{"formula": "NaCl-type ZnSe", "xc": "r2SCAN+D3(BJ)", "B_0 [GPa]": 85, "experiment": "ZnSe (zincblende, F-43m): bulk modulus = 62 GPa (ultrasonic)"}